DFT results

Task: estimate the r2SCAN result for an In atom (bonded to 6 O; 2.79 Å from the defect) at interstitial H (charge +1; as a hydroxyl; nearest metals Ga at 2.3 Å, Zn at 2.4 Å, Zn at 2.6 Å, In at 2.8 Å and In at 2.8 Å) in InGaZnO4 (amorphous) (remark: such values missed their lab check, which had only other elements; a learned potential made the glass; includes a lasting rearrangement of the glass; the sign means little, as η is near 1).
Answer: ¹¹⁵In NQCC (C_Q) 143 MHz and EFG asymmetry parameter η 0.92